Calculations on interstitial Ga in wurtzite GaN in P63mc (charge +2, spin 1/2, about C3v symmetry) with HSE06 yield an integrated spin density summed over all Ga sites of 0.46 electrons and an integrated spin density summed over all N sites of 0.54 electrons.
Calculations on O-site N neighboring the In vacancy in monoclinic ZnGaInO4 in P2/m, No. 10 (spin-1 complex of charge 0 on the In site whose bonds to 6 O average 2.19 Å and the O site whose bonds to 1 Ga and 3 In average 2.15 Å, roughly C1 symmetry, Ga/Zn row-ordered model) with DD-PBE0 on HSE06 geometries yield an integrated spin density summed over all Ga sites of 0.00 electrons, an integrated spin density summed over all In sites of 0.08 electrons, an integrated spin density summed over all N sites of 0.86 electrons, an integrated spin density summed over all O sites of 1.00 electrons and an integrated spin density summed over all Zn sites of 0.05 electrons.
With DD-PBE0 on HSE06 geometries, we obtain for a vacancy of P in zinc-blende GaP in F-43m (charge 0, spin 1/2, about Cs symmetry) (remark: this charge is never the stable one) an integrated spin density summed over all Ga sites of 0.63 electrons and an integrated spin density summed over all P sites of 0.37 electrons.
Calculations on Ga-site Mg neighboring a H interstitial in β-Ga2O3 in C2/m, No. 12 (S = 1/2 center of charge +1 and roughly C1 symmetry, on the Ga site coordinated by 6 O at 2.00 Å on average) with DD-PBE0 on HSE06 geometries yield an integrated spin density summed over all Ga sites of -0.01 electrons, an integrated spin density summed over all H sites of 0.00 electrons, an integrated spin density summed over all Mg sites of 0.00 electrons and an integrated spin density summed over all O sites of 1.02 electrons.